Q: What does r²SCAN+D3(BJ) give for triclinic C₆H₄ClNO₂ (P1̄, no. 2) (at a pressure of 3 GPa) (remark: doubtful: the cell isn't fully relaxed)?
A: The computed smallest direct gap is 3.532 eV.

Q: What does TASK give for triclinic C₄H₂₀Cl₆Ir₂O₆ (P1̄, no. 2) (at a pressure of 2 GPa)?
A: The computed smallest direct gap is 2.770 eV.

Task: estimate the r²SCAN+rVV10 result for monoclinic C₄H₅ClN₂O₄ (P2₁/c, no. 14) (at a pressure of 3 GPa).
Answer: computed smallest direct gap 3.541 eV

Task: estimate the DFT-PBEsol result for rhombohedral Ag₂TiWO₆ (R3, no. 146).
Answer: computed smallest direct gap 2.043 eV

Task: estimate the B3PW91 result for alpha-cristobalite germanium dioxide (P4₁2₁2, no. 92) (uniaxial strain ∥ [110]: -0.8%).
Answer: computed smallest direct gap 5.575 eV
Measurements on unstrained GeO2 (rutile, P42/mnm) find a band gap of 4.68 eV.

Q: What does DFT (LDA) give for rhombohedral Mg₂InSbO₆ (R3, no. 146) (uniaxial strain ∥ [0001]: +2%)?
A: The computed smallest direct gap is 2.406 eV.

Q: What does DFT (r2SCAN) give for hexagonal yttrium heptatantalate (P6̄c2, no. 188) ((0001) in-plane biaxial strain of +1.5%, no out-of-plane cell relaxation)?
A: The computed smallest direct gap is 3.702 eV.

Task: estimate the DD-RSH-CAM result for A-type lutetium oxide (P3̄m1, no. 164).
Answer: computed smallest direct gap 6.745 eV
As measured, Lu2O3 (cubic, Ia-3) has a band gap of 5.8 eV.

Q: What does HSE06+D3(BJ) give for monoclinic ordered Hf₀.₅Ti₀.₅S₂ (C2/m, no. 12)?
A: The computed smallest direct gap is 1.130 eV.

Task: estimate the hybrid DFT (HSE06) result for trigonal Pb₆SSe₄Te (P3m1, no. 156) (+1.2% biaxial strain parallel to (0001)).
Answer: computed smallest direct gap 0.870 eV, energy relative to the unstrained cell 1.971 meV/atom and mean in-plane stress, positive in tension 0.886 GPa

Q: What does GW (G₀W₀@PBEsol) give for monoclinic PdS₂O₅ (C2/c, no. 15)?
A: The computed smallest direct gap is 2.428 eV.

Task: estimate the optB88-vdW result for monoclinic Pb₃Zn₂CdS₃Se₃ (Cm, no. 8).
Answer: computed smallest direct gap 1.461 eV